Simulation summary

At the ωB97X-D3(BJ) level, the vapor-phase conversion of Ga(CH3)3 to Ga(CH3CH(CH3)O)(CH3)2 by protonolysis with CH3CH(CH3)OH (byproduct CH4) shows a Ga-C distance (reacting bond in the first reactant) of 1.97 Å, a Ga-C Mayer bond order (reacting bond in the first reactant) of 1.03, a Hirshfeld charge on the Ga in the first reactant of 0.52 e, a H-O distance (reacting bond in the second reactant) of 0.96 Å and a H-O Mayer bond order (reacting bond in the second reactant) of 0.98. At the ωB97X-D3(BJ) level, the product complex of the vapor-phase ligand redistribution GaH2(C2H5) + AlH3 → GaH3 + AlH2(C2H5) (S = 0) shows a Ga-C distance (bond that the reaction breaks) of 3.87 Å, a Ga-C Mayer bond order (bond that the reaction breaks) of 0.00, a Al-H distance (bond that the reaction breaks) of 3.52 Å, a Al-H Mayer bond order (bond that the reaction breaks) of 0.00, a Ga-H distance (bond that the reaction forms) of 1.55 Å and a Ga-H Mayer bond order (bond that the reaction forms) of 0.97. According to ωB97X-D3(BJ), the saddle point for the gas-phase Ga(C2H5)2(CH3O) + CH3OH → Ga(C2H5)(CH3O)2 + C2H6 protonolysis reaction (reaction path with 2S+1 = 1) has a Ga-C distance (breaking bond) of 2.21 Å, a Ga-C Mayer bond order (breaking bond) of 0.56, a H-O distance (breaking bond) of 1.23 Å, a H-O Mayer bond order (breaking bond) of 0.43, a Ga-O distance (forming bond) of 1.98 Å and a Ga-O Mayer bond order (forming bond) of 0.54. According to ωB97X-D3(BJ), the saddle point for the gas-phase Ga(CH3)I2 + HI → GaI3 + CH4 protonolysis reaction (reaction path with 2S+1 = 1) has a Ga-C distance (breaking bond) of 2.07 Å, a Ga-C Mayer bond order (breaking bond) of 0.79, a H-I distance (breaking bond) of 1.82 Å, a H-I Mayer bond order (breaking bond) of 0.58, a Ga-I distance (forming bond) of 2.75 Å and a Ga-I Mayer bond order (forming bond) of 0.50.